Calculated properties

Crystal  Symmetry  Theory  Remark  Formation energy [eV per atom]
NaSr$_2$AgCl$_6$ (sodium strontium silver chloride)  R3  TPSS  doubtful: it includes the strain energy of another functional's geometry  -2.0